Calculated properties

compound  case  theory  remark  result
formation of Ta(HCl)(NH₂)* from Ta(NH₃)Cl* on the N-terminated (10-11) facet of ε-phase TaN  -  r2SCAN+rVV10//rev-vdW-DF2  the same calculation in rev-vdW-DF2 missed its lab check; only an estimate, as no saddle converged  forward activation barrier from the adsorbed reactant 1.72 eV
dissociation of adsorbed N₂H₄ into 2 adsorbed NH₂ on Mo(110) with 7.1 preadsorbed NH per nm²  supercell area of 1.12 nm²  optB88-vdW//rev-vdW-DF2  the same calculation in rev-vdW-DF2 missed its lab check on clean surfaces' barriers; the layer has a lower arrangement that the search missed; the search may have missed a lower arrangement of the layer  forward activation barrier from the adsorbed reactant 0.24 eV; reverse reaction barrier with respect to separately adsorbed products 3.16 eV; ΔEa,app (covered − clean), with gas-phase reference states 0.66 eV
bond scission of adsorbed CFO that gives CF* and O* on cobalt (0001)  -  optB88-vdW//rev-vdW-DF2  the same calculation in rev-vdW-DF2 missed its lab check  forward activation barrier from the adsorbed reactant 0.96 eV
the reaction CCHCHCO* → CCHCHC* + O* on Rh(111)  -  r2SCAN+rVV10//rev-vdW-DF2  the same calculation in rev-vdW-DF2 missed its lab check; the slab's lower magnetic state isn't used  forward activation barrier from the adsorbed reactant 1.87 eV
decomposition of adsorbed Al(CH₃)₂Cl to adsorbed Al(CH₃)Cl and adsorbed CH₃ on Al/Ni-terminated NiAl(110)  -  RPBE//rev-vdW-DF2  -  forward activation barrier from the adsorbed reactant 0.32 eV; transition-state level on the energy profile, with the gas-phase reactant as zero 0.06 eV
the reaction CCCHCHCHO* → CCCHCCHO* + H* on Cu(111)  -  RPBE//rev-vdW-DF2  -  forward activation barrier from the adsorbed reactant 1.41 eV
CCHCCHCC(ads) → CCHCC(ads) + CHC(ads) on Ru(10-15)  -  rev-vdW-DF2  this method missed its lab check  forward activation barrier from the adsorbed reactant 0.90 eV
the reaction Cu(P(CH3)3)* → Cu* + P(CH3)3* on Al-terminated θ-CuAl2(001) precovered with 10.9 Al per nm²  1.46 nm² cell  optB88-vdW//rev-vdW-DF2  the same calculation in rev-vdW-DF2 missed its lab check on clean surfaces' barriers  forward activation barrier from the adsorbed reactant 0.70 eV; reverse reaction barrier with respect to separately adsorbed products 0.58 eV; ΔEa,app (covered − clean), with gas-phase reference states -0.45 eV